Crystal & Space group & System & Theory & Result \\
\hline
Ho2SiO4Se & Pbcm & at 300 K & r2SCAN & a-axis lattice thermal conductivity 2.4 W/(m·K); phonon thermal conductivity along b 3.9 W/(m·K); lattice thermal conductivity along the c axis 2.2 W/(m·K) \\
CaCuMg14O16 & Pmmm, orthorhombic & temp. 600 K & r2SCAN & κph 9.0 W/(m·K); lattice thermal conductivity κ_pure of isotopically pure material 9.0 W/(m·K); lattice thermal conductivity at a grain size of 100 nm 5.4 W/(m·K); thermal diffusivity due to phonons 2.2 mm²/s; heat capacity at constant volume (Cv) 3.99 MJ/(m³ K); specific-heat-weighted anharmonic phonon linewidth in percent of frequency 3.3 \\
AgF6TlZn & P-31c, trigonal & temp. 300 K & r2SCAN & κph 0.94 W/(m·K); lattice thermal conductivity κ_pure of isotopically pure material 0.94 W/(m·K); lattice thermal conductivity at a grain size of 100 nm 0.87 W/(m·K); thermal diffusivity due to phonons 0.38 mm²/s; heat capacity at constant volume (Cv) 2.48 MJ/(m³ K); specific-heat-weighted anharmonic phonon linewidth in percent of frequency 7.9 \\
CaNiO7P2 & P-1, triclinic & temp. 600 K & r2SCAN+U & κph 2.1 W/(m·K); lattice thermal conductivity κ_pure of isotopically pure material 2.1 W/(m·K); lattice thermal conductivity at a grain size of 100 nm 1.9 W/(m·K); thermal diffusivity due to phonons 0.66 mm²/s; heat capacity at constant volume (Cv) 3.17 MJ/(m³ K); specific-heat-weighted anharmonic phonon linewidth in percent of frequency 4.3 \\
Cu2NiO5Si & C2/m, monoclinic & temp. 300 K & r2SCAN+U & a-axis lattice thermal conductivity 5.2 W/(m·K); phonon thermal conductivity along b 4.4 W/(m·K); lattice thermal conductivity along the c axis 7.7 W/(m·K) \\
Cs4Pa3S12U & Im-3m, cubic & temp. 600 K & r2SCAN+rVV10 & κph 1.5 W/(m·K); lattice thermal conductivity κ_pure of isotopically pure material 1.5 W/(m·K); lattice thermal conductivity at a grain size of 100 nm 1.4 W/(m·K); thermal diffusivity due to phonons 1.1 mm²/s; heat capacity at constant volume (Cv) 1.41 MJ/(m³ K); specific-heat-weighted anharmonic phonon linewidth in percent of frequency 7.4 \\
S3VY & Pnma, orthorhombic & temp. 300 K & r2SCAN & κph 2.9 W/(m·K); lattice thermal conductivity κ_pure of isotopically pure material 2.9 W/(m·K); lattice thermal conductivity at a grain size of 100 nm 2.1 W/(m·K); thermal diffusivity due to phonons 1.5 mm²/s; heat capacity at constant volume (Cv) 1.95 MJ/(m³ K); specific-heat-weighted anharmonic phonon linewidth in percent of frequency 1.8 \\
BaCuFeO5Y & P4mm, tetragonal & temp. 300 K & r2SCAN+U & a-axis lattice thermal conductivity 6.1 W/(m·K); phonon thermal conductivity along b 6.1 W/(m·K); lattice thermal conductivity along the c axis 2.5 W/(m·K) \\